* Ti5B4N3 (P-3m1): DFT (r2SCAN) E_hull (compound itself excluded from the hull) 30 meV atom⁻¹
* TlAgTe (P4/nmm): DFT (r2SCAN) E_hull (compound itself excluded from the hull) 8 meV atom⁻¹
* K2TiGeSe4 (Fddd): r2SCAN+rVV10 E_hull (compound itself excluded from the hull) 107 meV atom⁻¹
* Lu4(BO3)2(CO3)3 (C2/c): DFT (r2SCAN) E_hull (compound itself excluded from the hull) 31 meV atom⁻¹
* YB3O6 (P1): DFT (r2SCAN) E_hull (compound itself excluded from the hull) 35 meV atom⁻¹
* Ba(OH)Cl (P63mc): r2SCAN+rVV10 E_hull (compound itself excluded from the hull) 34 meV atom⁻¹
* Sc2MoO6 (P312): r2SCAN+rVV10 E_hull (compound itself excluded from the hull) 64 meV atom⁻¹
* CaSnS2 (I41/amd): r2SCAN+rVV10 E_hull (compound itself excluded from the hull) 64 meV atom⁻¹
* RbInMo2O8 (R-3): DFT (r2SCAN) E_hull (compound itself excluded from the hull) 23 meV atom⁻¹
* LaBi2O4I (P4/mmm): r2SCAN+rVV10 E_hull (compound itself excluded from the hull) -74 meV atom⁻¹
* Sc2HfZrSb2 (P-4m2): DFT (r2SCAN) E_hull (compound itself excluded from the hull) 17 meV atom⁻¹, N(EF) 0.86 per eV per atom
* NbPdSi (Pnma): DFT (r2SCAN) E_hull (compound itself excluded from the hull) -19 meV atom⁻¹, N(EF) 0.55 per eV per atom
* In3AsSe3 (Cm): r2SCAN+rVV10 E_hull (compound itself excluded from the hull) 0 meV atom⁻¹
* Zr2Cu2Ga (P4/mbm): DFT (r2SCAN) E_hull (compound itself excluded from the hull) 60 meV atom⁻¹, N(EF) 0.64 per eV per atom
* Li2Sn2Te3 (R-3m): r2SCAN+rVV10 E_hull (compound itself excluded from the hull) 43 meV atom⁻¹
* Sr7Tl6Br2 (I4/mmm): r2SCAN+rVV10 E_hull (compound itself excluded from the hull) 39 meV atom⁻¹